V2Al3 (C2/m) by SevenNet-l3i5 (machine-learned potential) (remark: doubtful: it relaxed to a cell whose proportions differ from the given one's by over 8%) -> frequency of the lowest Γ-point optical mode (negative values denote imaginary frequencies) 170.1 cm-1
CsInTe (P3m1) by GGA-PBEsol -> electron band mass 0.47 m_0
Te2As2Se (R-3m) by PBEsol+D3 (remark: doubtful: the gap is so narrow that the bands may be crossed or inverted) -> theoretical E_g (direct) 0.054 eV
FeRh2In (P4/mmm), uniaxially strained by -1.5% along [100] by r²SCAN (remark: without LO-TO splitting) -> highest Γ-point phonon frequency 244 cm-1
ordered Hg0.25Zn0.75Se (P3m1) by GGA-PBEsol -> elastic stiffness constant C33 116.2 GPa, elastic stiffness constant C44 19.55 GPa, Poisson's ratio ν_H in the Hill approximation 0.329, longitudinal sound velocity v_l (polycrystalline) 3.821 km/s, polycrystalline transverse sound velocity 1.927 km/s, Debye temperature from elastic wave velocities 223.4 K
NaYS2 (R3m) by HSE -> theoretical E_g (direct) 4.049 eV
LaIrZn (P-6m2) by GGA-PBEsol -> frequency of the lowest Γ-point optical mode (negative values denote imaginary frequencies) 70.28 cm-1
ordered Ga0.75Al0.25P0.5As0.5 (Cmm2) by r²SCAN -> enthalpy of formation -0.53 eV atom⁻¹